Simulation summary

Formula & Space group & System & Theory & Remark & Result \\
\hline
Mg$_{2}$GeSiN$_{4}$ & Pc, #7 & neutral $\mathrm{Si_{Ge}}$, calculated in a cell of 32 atoms & LDA & - & mean outward shift of the defect site's first shell of neighbours -0.092 Å; largest shift of a host atom 0.099 Å \\
V$_{2}$RhCoGe$_{2}$ & Pmn2$_{1}$, #31 & - & PBEsol & - & volume 13 Å³/atom \\
W$_{2}$Mo$_{2}$S$_{5}$Se$_{3}$ & Cm, #8 & - & r2SCAN+rVV10 & doubtful: it includes the strain energy of another functional's geometry & formation energy -0.9 eV/atom \\
HfSSe & Cm, #8 & two-dimensional crystal, 1-layer & PBE+D3(BJ) & - & cleavage energy 0.4 J/m2 \\